DFT-PBEsol run on dichromium nitride [P3̄1m, No. 162] finished: formation enthalpy = -0.54 eV per atom [experiment: formation enthalpy = -114.22 kJ/mol (298 K)]
r2SCAN+D3 run on perovskite samarium scandate finished: formation enthalpy = -3.88 eV per atom